Simulation summary

compound & symmetry & experimental value & functional & formation energy [eV/atom] \\
\hline
CuLiB2S4 & I-4 & - & HSE06 & -0.7 \\
TiW6Re3 & P4/mmm & - & PBEsol & -0.1 \\
ZnNiYSi2 & P4/nmm & - & r2SCAN & -0.7 \\
CuNi4Fe & C2/m & - & r2SCAN & 0.0 \\
ScAlO3 & P63/mmc & - & r2SCAN & -3.6 \\
SrBrF3 & P-6m2 & - & PBE0 & -2.6 \\
Hg4K3RbSb4Te10Se2 & P1 & - & r2SCAN & -0.5 \\
Cs2I4O11 & P21 & - & HSE06 & -0.6 \\
W2ZnCdN4 & P-3m1 & - & r2SCAN+rVV10 & -0.4 \\
LiMg2O2F & P-3m1 & - & r2SCAN+U & -2.9 \\
Tl2Ag2HgZn3As4Se12 & C2 & - & r2SCANh & -0.4 \\
CrSc6S8 & I4/mmm & - & r2SCAN & -2.0 \\
Zn4As2Br3 & Pa-3 & - & r2SCAN & -0.6 \\
MnRbP & P4/nmm & - & r2SCAN+rVV10 & -0.7 \\
ZnCu5Si & P4/mmm & - & r2SCAN & 0.0 \\
BiSc2Sb & R-3m & - & r2SCAN & -1.0 \\
RhSm2Ca5 & Cmcm & - & PBEsol & -0.2 \\
Sn3Al2F12 & C2/m & - & r2SCAN & -3.0 \\
AlZn2Cu7 & Amm2 & - & r2SCAN & -0.1 \\
GeSi3 & I-42d & - & r2SCAN & 0.0 \\
AuPtAgO4 & P2/m & - & r2SCAN & -0.4 \\
Sc4Rh7As6 & Im-3m & - & r2SCAN & -1.0 \\
Ga3Co3O8 & P4332 & - & r2SCAN & -1.7 \\
SnCdCuGeSiAs5 & P1 & - & r2SCAN+rVV10 & -0.1 \\
hexagonal Gd2O3 & P-3m1 & Gd2O3 (phase not stated): formation enthalpy -1816 kJ/mol (from heat of combustion of Gd metal, per Gd atom) & r2SCAN & -3.7 \\
GaMn6TmGe5 & Cmm2 & - & r2SCAN & -0.3 \\
Ir2RuNi2 & C2/m & - & r2SCAN+rVV10 & 0.0 \\
Ba3Ti3O12B2 & P-62m & - & r2SCAN & -3.2 \\
CuBiSe2 & R-3m & CuBiSe2 (phase not stated): formation enthalpy -105.9 kJ/mol (298 K, EMF) & r2SCANh & -0.2 \\
CdZnInOF5 & Cmm2 & - & r2SCAN+rVV10 & -2.4 \\
CsRuC3N3 & P4bm & - & r2SCAN+rVV10 & -0.2 \\
Bi2La & C2/m & - & r2SCAN & -0.9 \\